First-principles data

Task: estimate the r2SCAN meta-GGA result for Y substituting for Ga at an a-type threading edge dislocation (TED) in hexagonal gallium nitride (GaN) in No. 186 (Burgers vector 1/3⟨11-20⟩, line along [0001], glide plane (1-100), core structure: 5/7 ring, one defect per 10.4 Å of line).
Answer: distance from Y to its nearest atom (at the core, charge 0) 2.23 Å, Löwdin charge of Y (at the core, charge 0) 1.19 e, distance of its best site from the core's centre (charge 0) 3.6 Å and excess Voronoi volume of its best site in the clean core (charge 0) 14.3 %